{"formula": "BeO", "sg": "I4/m", "case": "(001) in-plane biaxial strain of +3%", "xc": "r2SCAN", "lowest optical-branch frequency at the BZ center (negative for an imaginary mode) [cm^-1]": 260.1, "average lattice thermal conductivity at room temperature [W/mK]": 63.56, "in-plane (⊥ c) lattice thermal conductivity at room temperature [W/mK]": 51.56, "c-axis lattice thermal conductivity at room temperature [W/mK]": 87.54, "κl,avg (300 K, no isotope scattering) [W/mK]": 63.69, "measured": "unstrained BeO (P63mc): thermal conductivity 209 W/(m K) (311 K); unstrained BeO (bromellite, P63mc): thermal conductivity 370 W/(m K) (in the basal plane); unstrained BeO (wurtzite, P63mc): thermal conductivity 250 W/(m K) (ceramic)"}
{"formula": "CsLiMgS2", "sg": "I-4m2", "xc": "PBEsol", "lowest optical-branch frequency at the BZ center (negative for an imaginary mode) [cm^-1]": 60.53, "average high-frequency dielectric constant": 4.023, "static refractive index n(0) averaged over directions": 2.006, "optical anisotropy Δn (ne − no)": -0.044}
{"formula": "β-Y2Si2O7", "sg": "C2/m", "xc": "r²SCAN+D3(BJ)", "lowest optical-branch frequency at the BZ center (negative for an imaginary mode) [cm^-1]": 110.2, "average high-frequency dielectric constant": 3.061, "static refractive index n(0) averaged over directions": 1.750, "measured": "Y2Si2O7 (phase not stated): refractive index 1.731 (at 589 nm, least principal value)"}
{"formula": "Ga7Hg", "sg": "Fm-3m", "xc": "HSE06", "lowest optical-branch frequency at the BZ center (negative for an imaginary mode) [cm^-1]": 12.85}
{"formula": "InKO2", "sg": "P6_3/mmc", "case": "+2% biaxial strain in (11-20), no Poisson relaxation", "xc": "PBEsol", "lowest optical-branch frequency at the BZ center (negative for an imaginary mode) [cm^-1]": 46.36, "average high-frequency dielectric constant": 4.001, "static refractive index n(0) averaged over directions": 2.000}
{"formula": "AgCu3In2", "sg": "P3m1", "xc": "PET-OMat-S (machine-learned potential)", "lowest optical-branch frequency at the BZ center (negative for an imaginary mode) [cm^-1]": 41.65}
{"formula": "Cd3Hg2SeTe4", "sg": "I-4m2", "xc": "r2SCAN", "lowest optical-branch frequency at the BZ center (negative for an imaginary mode) [cm^-1]": 19.17}
{"formula": "Al2La3", "sg": "Immm", "case": "constrained to the La3In2 lattice", "xc": "HSE06", "lowest optical-branch frequency at the BZ center (negative for an imaginary mode) [cm^-1]": -32.09}